Computed values

r2SCAN+U gives LiMn(CO3)2 [P-1] a shortest C–O distance of 1.26 angstrom, a shortest Mn–O distance of 1.95 angstrom and a shortest Li–O distance of 2.06 angstrom.

r2SCAN predicts that In3AuPt2Y3 [P-62m] has a product of resistivity and electron mean free path along the least favourable axis of 31.4 ×10⁻¹⁶ Ω m².

r2SCAN+U predicts that CrFeCuO4 [P4_122] has a n(O 2p) per atom summed over filled states of 5.1 and a mean energy of the filled oxygen 2p states measured from the valence band edge of -3.71 eV.

r2SCAN+U predicts that Y2AlCrO6 [P21/c] has a C44 of 143 GPa, a C55 of 117 GPa, a C66 of 112 GPa, a C15 of -5.7 GPa, a C25 of -10.6 GPa and a C35 of 16.7 GPa.

r2SCAN predicts that In3Au4Si [Pmm2] has a hyperbolic spectral bandwidth Δ(ħω) of 0.00 eV and a ⟨ε_2^inter⟩ (800–2500 nm) of 69.

r2SCAN+rVV10 gives NpRaS3 [Pnma] a ΔE_f of -2.13 eV per atom.

r2SCAN+rVV10 gives ThPbLi2Cl8 [P-1] a VB1–VB2 splitting of 0.35 eV.

r2SCAN predicts that Sc5PS5 [C2/m] has a CIELAB lightness L* of 49, a CIELAB a* (+ red, − green) of -3, a CIELAB yellow-blue coordinate b* of -12 and a C* value in CIELAB color space of 13.